formula & space group & system & theory & remark & result \\
\hline
4H-SiC & No. 186 & magnesium-for-silicon substitution, 4H polytype, quasi-cubic (k) Si site, charge -2, no free-carrier scattering, 1e20 defects/cm³, 300 K, relaxation-time approximation & PBEsol (partly with r2SCAN force constants) + T-matrix and Boltzmann transport & the same calculation in r2SCAN missed its lab check on dopants that give free carriers; the defect's scattering is probably a little low & phonon frequency (below which 50% of the heat is carried) 3.9 THz; phonon mean free path (below which 50% of the heat is carried) 1000 nm \\
wurtzite AlN & - & arsenic-for-nitrogen substitution, neutral, 1e20 defects/cm³, 300 K, relaxation-time approximation & HSE06 (partly with r2SCAN force constants) + T-matrix and Boltzmann transport & the same calculation in r2SCAN missed its lab check & phonon frequency (below which 50% of the heat is carried) 3.9 THz; phonon mean free path (below which 50% of the heat is carried) 130 nm \\
cubic diamond (C) & - & nickel substitutional, charge -1, 3 unpaired electrons, no free-carrier scattering, 1e20 defects/cm³, 300 K, relaxation-time approximation & r2SCAN + T-matrix and Boltzmann transport & this method missed its lab check on dopants that give free carriers; leaves out scattering by the defect's spin or reorientation & phonon frequency (below which 50% of the heat is carried) 6.3 THz; phonon mean free path (below which 50% of the heat is carried) 290 nm \\
B1 MgO & - & tin-for-magnesium substitution, charge +2, no free-carrier scattering, 1e20 defects/cm³, 300 K, relaxation-time approximation & HSE06 (partly with r2SCAN force constants) + T-matrix and Boltzmann transport & the same calculation in r2SCAN missed its lab check on dopants that give free carriers; the defect's scattering is probably a little low & phonon frequency (below which 50% of the heat is carried) 6.3 THz; phonon mean free path (below which 50% of the heat is carried) 24 nm \\
ZnInGaO4 & No. 160 & platinum-for-indium substitution, ordered model, charge +1, no free-carrier scattering, 1e20 defects/cm³, 300 K, relaxation-time approximation & PBEsol (partly with r2SCAN force constants) + T-matrix and Boltzmann transport & the same calculation in r2SCAN missed its lab check on dopants that give free carriers; the defect's scattering is probably a little low; the real, disordered material conducts heat much less well & phonon frequency (below which 50% of the heat is carried) 1.6 THz; phonon mean free path (below which 50% of the heat is carried) 220 nm \\
α-Ga2O3 & - & 300 K, relaxation-time approximation & r2SCAN + Boltzmann transport (3- and 4-phonon and isotope scattering) & - & phonon frequency (below which 10% of the heat is carried) 1.0 THz; phonon frequency (below which 50% of the heat is carried) 2.6 THz; phonon frequency (below which 90% of the heat is carried) 7.2 THz \\
wurtzite ZnO & No. 186 & nitrogen-for-oxygen substitution, charge -1, no free-carrier scattering, 1e20 defects/cm³, 300 K, relaxation-time approximation & r2SCAN + T-matrix and Boltzmann transport & this method missed its lab check on dopants that give free carriers; the defect's scattering is probably a little low & phonon frequency (below which 50% of the heat is carried) 2.2 THz; phonon mean free path (below which 50% of the heat is carried) 110 nm \\